r²SCAN gives Ga7P2As2Sb3 (space group Cm) a cell parameter a of 29.45 Å, a unit cell dimension b of 4.109 Å and a c of 5.767 Å.

GGA-PBEsol predicts that In2Ga2S5Se (space group C2) has a modulus of rigidity (Hill average) of 24.45 GPa, an isotropic Young's modulus in the Voigt–Reuss–Hill (VRH) scheme of 66.66 GPa, a Poisson's ratio from the Hill-averaged bulk and shear moduli of 0.363, a polycrystalline P-wave velocity of 4.803 km/s, a transverse acoustic velocity vT in polycrystalline form of 2.227 km/s and a Debye temperature derived from elastic moduli of 272.9 K.

r2SCAN+rVV10+SOC predicts that Rh5Al (space group Cmmm) has a density of states within about 0.4 eV of the Fermi energy of 1.075 states/eV per atom.

PET-OMat-S (machine-learned potential) gives Ta substituting for Nb in Nb3Ir (space group Pm-3n) (1 in 24) a substitution energy of -0.1 eV.

HSE06 gives the (11-20) surface plane of Co4PdNi (space group P-6m2) (3.8 Å thin film) (remark: doubtful: it includes the strain energy of another functional's geometry) a γ_surf of 1.7 J m-2.

r2SCAN+rVV10 gives the (100) surface of HfMoO4 (space group Cmmm) (6.7 Å film) a magnetic moment per atom of 0.3 μB per atom.

LDA gives the (100) surface plane of BaMgBiH (space group P4/nmm) (7.1 Å thin film) a calculated VBM–CBM gap of 0.6 eV.

r²SCAN gives the (0001) surface plane of BaMo3Te3 (space group P6_3/m) (9.1 Å thin film) a work function φ of 3.3 eV.

r2SCAN+rVV10 gives the (001) surface plane of VB3 (space group C2/m) (5.5 Å thin film) a density of states within about 0.2 eV of the Fermi energy of 0.167 states/eV per atom.

BLYP gives the (10-11) surface plane of Co2ZnSn4 (space group R-3m) (10.8 Å thin film) a work function φ of 3.9 eV.

PET-OMAD-S (machine-learned potential) predicts that a neutral N vacancy (site 3 of 3) in Ti2CN (space group P3m1) (48-atom cell, from the pure elements) has a formation energy E_f of 3.2 eV.

HSE06+D3 gives a freestanding sheet of SnSSe (space group P2/m) (2-layer slab) an electron affinity χ of 5.0 eV.

LDA predicts that Bi2Sb2S2TeSe3 (space group Cm) has a directionally averaged hole effective mass (harmonic mean) of 0.859 m0.

PET-MAD-S 1.6 (machine-learned potential) predicts that Ga4BNP4 (space group Cm) has a B0 of 105 GPa.

r²SCAN gives a neutral Ga-on-Mg antisite (site 2 of 3) in Mg6CuGaO8 (space group P4/mmm) (32-atom cell) a density of states within about 0.4 eV of the Fermi energy of 0.081 states/eV per atom.

HISS predicts that a (010) film of Cu5Sb (about 8 Å thick, with Pb for the outermost Sb) has a work function φ of 4.5 eV.

GGA-PBEsol gives a neutral vacancy on the Ge sublattice (next to 4 Sn) in Sn2GeSi (space group Cm) (24-site supercell, all Δμ = 0 relative to the elemental phases) a formation energy E_f of 1.4 eV.

TM gives KAs2 (space group C2/m) a calculated lowest direct bandgap of 0.694 eV.

GGA-PBEsol predicts that Ti5CrRh4 (space group P4/mmm) (remark: without LO-TO splitting) has a highest phonon wavenumber at q = 0 (without LO–TO splitting) of 320 cm⁻¹.

GGA-PBEsol predicts that the (110) surface plane of CrCoB (space group Fmmm) (7.1 Å thin film) (remark: doubtful) has a magnetic moment per atom of 0.1 μB per atom.

GGA-PBEsol predicts that the (010) surface plane of Zr2Ta3Ge4 (space group P2_1/c) (6.9 Å thin film) has a density of states within about 0.2 eV of the Fermi energy of 0.692 states/eV per atom.

r²SCAN gives the (11-20) surface plane of LuSF (space group R-3m) (3.9 Å thin film) a γ_surf of 0.6 J m-2.

OFR2 gives Re at the Mo position in MoP (space group P3m1) (1 of 18 replaced) (remark: doubtful: it includes the strain energy of another functional's geometry) a substitution energy of 0.8 eV.

SG4 gives Zn4SeSTe2 (space group I-4) a conduction-band effective mass of 0.10 m0.

HSE06 predicts that Ba4SrCa3 (space group P4/mmm) has a density of states within about 0.4 eV of the Fermi energy of 1.368 states/eV per atom.

HSE06 gives Pt2GeSi2 (space group P21/m) a density of states within about 0.2 eV of the Fermi energy of 0.260 states/eV per atom.

GGA-PBEsol gives a (110) surface slab of TaAu2Cu (~8 Å thick, outermost Au replaced by Li) a density of states within about 0.2 eV of the Fermi energy of 0.756 states/eV per atom.

LDA predicts that Br at the Te position in SbTeI (space group C2/m) (1 of 12 replaced) (remark: doubtful: it includes the strain energy of another functional's geometry) has a substitution energy of -0.3 eV.

HSE06 gives a neutral S antisite on the Se site in Ga2SSe2 (space group I4_1md) (50-site supercell) a calculated widest DOS gap near the Fermi level EF of 2.858 eV and a calculated E_gap (HOMO-LUMO) of 2.858 eV.

GGA-PBEsol gives Nb2PtAl3 (space group P6_3/mmc) a ΔHf of -0.7 eV/atom.

r²SCAN predicts that Zr at the Ca position in CaCu4In (space group F-43m) (1 of 4 replaced) has a density of states within about 0.4 eV of the Fermi energy of 0.339 states/eV per atom.

rev-vdW-DF2 gives CsRhSe2 (space group P-3m1) a directionally averaged hole effective mass (harmonic mean) of 1.218 m0.